According to r2SCAN+rVV10, RuO4 adsorbed on a full inhibitor layer of CF3COOH (bound by CF3COOH → C2O2F3* + ½ H2; 5.6 per nm²), less one molecule per cell, on TiN(100) (clean surface) (1.78 nm² supercell) has a shortest distance from the molecule's O to the surface's Ti of 1.78 Å, a height of the precursor's Ru above the undisturbed layer's top heavy atom of -1.5 Å and a net Bader charge of the adsorbed molecule of -1.12 e.